Simulation summary

We ran PBEsol molecular dynamics on one impact of a neutral 25 eV Ar atom on Si(100)-(2×1), with one H on each dimer atom, after adding 2.5 HCl per nm² (incidence along the surface normal, lateral distance 0.89 Å to the H atom 0.8 Å below the top and 0.40 Å to the Si atom 2.1 Å below the top, slab temperature 0 K) (remark: not checked against measurements; one trajectory, not a mean) and found that its greatest depth of the Ar (below the host's highest atom, negative above it) is 1.89 Å and its greatest recoil energy of any of the slab's atoms is 12.37 eV.